Formula & Case & Theory & Remark & ¹⁷O quadrupole coupling C_Q (eQV_zz/h) [MHz] & η (EFG) \\
\hline
amorphous InGaZnO4 of low density (4.75 g/cm³) & O atom (bonded to 1 In and 2 Ga; 2.84 Å from the defect) at interstitial H (charge -1; as H on metal; nearest metals Zn at 1.7 Å, In at 1.8 Å, Zn at 2.9 Å, In at 3.2 Å and Ga at 3.3 Å) & DFT (r2SCAN) & such values missed their lab check; a learned potential made the glass; usually not the lowest form at this charge & 5.50 & 0.25 \\